DFT results

At the PBEsol level, GaSc$_{4}$InN$_{6}$ [C2/m, No. 12] shows a formation energy of -1.35 eV/atom.
According to PBEsol, Zr$_{2}$AlN$_{3}$ [C2/m, No. 12] (lattice parameters set to Zr$_{2}$VN$_{3}$ values) has a density of states within about 0.4 eV of the Fermi level of 0.180 states/eV per atom.